Computed values

With r2SCAN, we obtain for Ga6As5Sb (Pm) an average distance from the Ga site to its 4 nearest neighbors of 2.491 Å.